At the PBEsol on r2SCAN+rVV10 geometries level, a vacuum-separated ZrO2 (011) slab containing 8 cation planes and constructed from the non-centrosymmetric orthorhombic structure (space group Pca2_1) (polar c direction, ε∥ = -1.5% (biaxial), both faces bare) (remark: not checked against measurements; it may have no barrier to the lower form; only metastable) shows a vacuum level at the polarization's positive face minus that at its negative face of -1.60 eV. According to LDA on r2SCAN+rVV10 geometries, a vacuum-separated Hf0.5Zr0.5O2 (101) slab containing 7 cation planes and constructed from the non-centrosymmetric orthorhombic structure (space group Pca2_1) (adsorbate-free, polar along c, Hf and Zr ordered in alternate layers) (remark: not checked against measurements; it may have no barrier to the lower form; only metastable) has a vacuum level at the polarization's positive face minus that at its negative face of -1.76 eV. According to PBEsol on r2SCAN+rVV10 geometries, a vacuum-separated HfO2 (111) slab containing 5 cation planes and constructed from the non-centrosymmetric orthorhombic structure (space group Pca2_1) (polar c axis, 1 O replaced by N on the positive surface and as many H⁺ adsorbed on the negative surface per 45 Å² cell) (remark: not checked against measurements; sensitive to the arrangement of H) has a vacuum level at the polarization's positive face minus that at its negative face of 0.46 eV. At the r2SCAN+rVV10 level, a wurtzite GaN (0001) slab model (space group P63mc, 6 cation layers, no substrate) (cell: 2×2, cell area: 35 Å², adsorbates per cell: 1 × (Cl⁻ on positive face + H⁺ on negative face)) (remark: not checked against measurements; unsure, as the film's gap is nearly or fully closed in r2SCAN+rVV10; without spin, though a triplet is lower in r2SCAN+rVV10; it may have no barrier to the lower form; sensitive to the arrangement of H; only metastable) shows a vacuum level at the polarization's positive face minus that at its negative face of -0.91 eV.